Computed values

* BaH3Pt in I4/mcm: PBEsol E_f -0.62 eV atom⁻¹
* Cl2Cs2HI3 in C2/m: r2SCAN E_f -1.17 eV atom⁻¹
* As2CsIr2 in I4/mmm: PBEsol E_f -0.45 eV atom⁻¹
* AuLiS2 in C2/m: r2SCAN E_f -0.60 eV atom⁻¹
* Cl5Li2NORu in Pmn21: r2SCAN E_f -1.20 eV atom⁻¹
* Li3Ni5FeO9 in C2/m: r2SCAN+U E_f -1.49 eV atom⁻¹
* Ag5NaSe in P4/nmm: r2SCAN+rVV10 E_f -0.29 eV atom⁻¹
* Al3Br12La in P3121: r2SCAN+rVV10 E_f -1.50 eV atom⁻¹
* forsterite (Mg2SiO4) in Pnma: HSE06 E_f -2.93 eV atom⁻¹ [experiment: formation enthalpy = -508.2 kcal/mol (olivine, 298 K)]
* BF4In in Cmcm: r2SCAN+rVV10 E_f -2.73 eV atom⁻¹
* As2GaLiO7 in C2: HSE06 E_f -1.59 eV atom⁻¹
* LiLa6Al3Se14 in P3: r2SCAN E_f -1.91 eV atom⁻¹